First-principles data

Calculations on BaCaZn2Pb2 (space group P-3m1) with DFT (r2SCAN) yield a ρ of 6.982 g/cm^3, an average nearest-neighbor distance of 2.992 Å, a unit-cell parameter a of 4.772 Å, a c-axis length of 8.715 Å and a mean distance between the lead site and the 3 closest atoms of 2.792 Å. With SevenNet-l3i5+D3(BJ) (machine-learned potential), we obtain for monoclinic Lu2Se3 (lutetium sesquiselenide) (space group P21/m) an atomic volume of 24 Å³ per atom. Calculations on orthorhombic BaZnO2 (barium zinc oxide) (space group Cmcm) with DFT (r2SCAN) yield a longest Zn–X distance (X = first-shell neighbor) of 2.008 Å. Calculations on tetragonal BaCdAgGe2 (space group I-4m2) with DFT-PBEsol (remark: without LO-TO splitting) yield a maximum zone-center phonon frequency (no LO-TO splitting) of 209 1/cm. Calculations on rhombohedral TaV2MoO6 (space group R3) (P = 2.5 GPa) with optB88-vdW+U (remark: doubtful: the run may have ended in a false, metastable or unconverged electronic or spin state) yield a largest atomic spin magnetic moment of 2.438 μ_B. With SevenNet-l3i5 (machine-learned potential), we obtain for rhombohedral BaRhCl6 (space group R-3m) (remark: without LO-TO splitting) a maximum zone-center phonon frequency (no LO-TO splitting) of 309 1/cm. With HSEsol, we obtain for hexagonal SrPd2In (space group P63/mmc) (uniaxial ε_[11-20] = +1%, ε⊥ = 0) a density of states within about 0.2 eV of the Fermi energy of 0.370 states/eV per atom, a strain energy per atom of 1.085 meV atom⁻¹ and a uniaxial tensile stress (negative in compression) of 1.500 GPa. Calculations on AlGa3SbAs3 (space group Pm) with DFT (r2SCAN) yield an enthalpy of formation of -0.4 eV per atom. Calculations on NiW3B4 (space group Cm) with DFT (r2SCAN) yield a density of states within about 0.4 eV of the Fermi energy of 0.346 states/eV per atom and a highest Γ-point phonon frequency of the simulation cell of 758.2 1/cm. Calculations on tetragonal SrPtGe3 (space group I4mm) (using the SrNiGe3 cell parameters) with DFT-PBEsol yield a lowest optical phonon frequency at Γ (imaginary shown as negative) of 96.30 1/cm. With hybrid DFT (HSE06), we obtain for cubic Hf2RuCu (space group Fm-3m) (uniaxial [110] strain of +0.8%) a lowest optical phonon frequency at Γ (imaginary shown as negative) of 115.8 1/cm. Calculations on tetragonal AgZn2AlS4 (space group I-42m) with PET-MAD-S 1.6+D3(BJ) (machine-learned potential) yield an arithmetic mean of the Voigt and Reuss shear moduli of 25.24 GPa, an aggregate Young's modulus Y (VRH) of 67.88 GPa, an elastic stiffness coefficient c11 of 95.49 GPa, an elastic stiffness coefficient c12 of 63.38 GPa, an elastic stiffness coefficient c13 of 62.67 GPa and an elastic stiffness coefficient c33 of 88.76 GPa. With hybrid DFT (HSE06), we obtain for cubic CaLaCuGa (space group F-43m) an elastic stiffness coefficient c44 of 33.70 GPa, a νH of 0.267, a longitudinal wave velocity of the polycrystalline aggregate of 4.003 km s⁻¹, a vt (polycrystal) of 2.256 km s⁻¹ and a Debye temperature from elastic constants of 255.1 K. With PET-OMat-S (machine-learned potential), we obtain for tetragonal CaCdGe (space group P4/nmm) an arithmetic mean of the Voigt and Reuss shear moduli of 26.80 GPa, an aggregate Young's modulus Y (VRH) of 67.37 GPa, an elastic stiffness coefficient c11 of 83.80 GPa, an elastic stiffness coefficient c12 of 22.66 GPa, an elastic stiffness coefficient c13 of 29.24 GPa and an elastic stiffness coefficient c33 of 85.98 GPa. With LDA (VWN), we obtain for rhombohedral WAl5 (space group R32) (uniaxial ε_[1-100] = +3.6%, ε⊥ = 0) a density of states within about 0.2 eV of the Fermi energy of 0.263 states/eV per atom. With DFT-PBEsol, we obtain for trigonal In2CF2 (space group P-3m1) an atomic volume of 13 Å³ per atom.